DFT results

Mg3Ni4P4 (C2/m, no. 12), Al at the Ni position (Al_Ni), on 1 of 12 sublattice sites by r2SCAN+rVV10 -> density of states within about 0.4 eV of the Fermi level 0.356 states/eV per atom
AuAl (P-6m2, no. 187) by PBEsol+D3(BJ) -> density of states within about 0.4 eV of the Fermi level 0.279 states/eV per atom
CaTiNbIr2 (I-4m2, no. 119), neutral Nb-site vacancy (V_Nb), 25-atom simulation cell by PBEsol -> density of states within about 0.4 eV of the Fermi level 0.706 states/eV per atom
TiHf2TaSe8 (C2/m, no. 12) by rev-vdW-DF2 -> density of states within about 0.4 eV of the Fermi level 0.362 states/eV per atom
TaPd2 (Immm, no. 71) by HISS -> density of states within about 0.4 eV of the Fermi level 0.440 states/eV per atom
Pt3Ni4Ge4 (P3m1, no. 156) by PBEsol -> density of states within about 0.4 eV of the Fermi level 0.488 states/eV per atom
U3Au3Sn4 (I-43d, no. 220) by HSE06 (remark: not the ground state) -> density of states within about 0.4 eV of the Fermi level 0.402 states/eV per atom, spin polarisation near the Fermi level -32.86 %, largest spin moment on one atom 2.070 μB
Rh3Co3Al2 (Pm, no. 6) by HSE06 -> density of states within about 0.4 eV of the Fermi level 0.260 states/eV per atom, spin polarisation near the Fermi level -14.21 %, largest spin moment on one atom 2.355 μB